## NiAs-type titanium monosulphide
LDA results
shear modulus μ: 106 GPa
Young's modulus (Y): 262 GPa

## intermetallic TaRhGa [P-62m]
r2SCAN+rVV10 results
shear modulus μ: 98 GPa
Young's modulus (Y): 258 GPa

## LaPdSbO6 [P312]
r2SCAN results
shear modulus μ: 55 GPa
Young's modulus (Y): 146 GPa

## zirconium tantalum carbide Zr2TaC2 [C2/c]
r2SCAN results
shear modulus μ: 130 GPa
Young's modulus (Y): 318 GPa

## Tb2O2Te [I4/mmm]
r2SCAN results
shear modulus μ: 44 GPa
Young's modulus (Y): 112 GPa

## telluronevskite (Bi3TeSe2) [P-3m1]
r2SCAN+rVV10 results
shear modulus μ: 19 GPa
Young's modulus (Y): 47 GPa

## yttrium zirconium nitride Y3ZrN4 [R-3m]
r2SCAN results
shear modulus μ: 141 GPa
Young's modulus (Y): 340 GPa

## sulvanite-type Cu3TaS4 [P-43m]
r2SCAN results
shear modulus μ: 27 GPa
Young's modulus (Y): 67 GPa

## Nb2Rh5 [Cmmm]
r2SCAN results
shear modulus μ: 130 GPa
Young's modulus (Y): 335 GPa

## Cu3InTe4 [P-4m2]
r2SCAN results
shear modulus μ: 15 GPa
Young's modulus (Y): 41 GPa

## calcium nickel ruthenium boride Ca3Ni6RuB2 [Cm]
r2SCAN results
shear modulus μ: 53 GPa
Young's modulus (Y): 139 GPa

## platinum silicide Pt6Si5 [P21/m]
r2SCAN results
shear modulus μ: 78 GPa
Young's modulus (Y): 207 GPa

## intermetallic MgSn [P4/mmm]
r2SCAN results
shear modulus μ: 11 GPa
Young's modulus (Y): 31 GPa

## strontium lanthanum oxide Sr2La2O5 [Cmce]
r2SCAN results
shear modulus μ: 47 GPa
Young's modulus (Y): 124 GPa

## Y4P3S [R-3m]
r2SCAN+rVV10 results
shear modulus μ: 66 GPa
Young's modulus (Y): 159 GPa

## La4GeAsTe2 [R-3m]
r2SCAN results
shear modulus μ: 34 GPa
Young's modulus (Y): 87 GPa

## Y5SbSe4 [Immm]
r2SCAN results
shear modulus μ: 38 GPa
Young's modulus (Y): 98 GPa

## BiSb3S6 [Pmn21]
r2SCAN+rVV10 results
shear modulus μ: 18 GPa
Young's modulus (Y): 45 GPa

## monoclinic disilver carbonate
r2SCAN+rVV10 results
shear modulus μ: 19 GPa
Young's modulus (Y): 52 GPa

## sodium lithium uranium oxide Na2LiUO4 [I4/mmm]
r2SCAN results
shear modulus μ: 47 GPa
Young's modulus (Y): 115 GPa

## FeGe2 [I4/mcm]
r2SCAN results
shear modulus μ: 88 GPa
Young's modulus (Y): 212 GPa

## Pb2IClF2 [P4mm]
r2SCAN+rVV10 results
shear modulus μ: 18 GPa
Young's modulus (Y): 47 GPa

## zirconium palladium nitride Zr4Pd2N [Fd-3m]
r2SCAN results
shear modulus μ: 62 GPa
Young's modulus (Y): 165 GPa

## Cu3Ag2 [P4/nmm]
r2SCAN results
shear modulus μ: 31 GPa
Young's modulus (Y): 86 GPa

## lutetium tantalum nitride LuTaN2 [P63/mmc]
r2SCAN results
shear modulus μ: 195 GPa
Young's modulus (Y): 474 GPa

## intermetallic ScPtIn [P-62m]
r2SCAN results
shear modulus μ: 41 GPa
Young's modulus (Y): 110 GPa

## VFe14Ge [Cmmm]
r2SCAN results
shear modulus μ: 70 GPa
Young's modulus (Y): 183 GPa

## BaSr2Mn2Si4O14 [C2]
r2SCAN results
shear modulus μ: 43 GPa
Young's modulus (Y): 114 GPa

## cesium titanium vanadium fluoride CsTiVF6 [Imma]
r2SCAN+U results
shear modulus μ: 23 GPa
Young's modulus (Y): 59 GPa

## Sc5P4S [I4/m]
r2SCAN results
shear modulus μ: 74 GPa
Young's modulus (Y): 179 GPa

## AgIn3As2Te2 [P-4m2]
r2SCAN results
shear modulus μ: 19 GPa
Young's modulus (Y): 51 GPa

## intermetallic Sr3Hg2 [P4/mbm]
r2SCAN results
shear modulus μ: 9 GPa
Young's modulus (Y): 24 GPa